Simulation summary

Within MACE-MPA-0 (machine-learned potential), the (10-10) surface of CeBr3 [P63/m] (13.8 Å film) is found to have a surface formation energy of 0.03 J/m2.